DFT results

BaLa2O4 [Fd-3m] | DFT (r2SCAN) | formation energy per atom: -3.41 eV/atom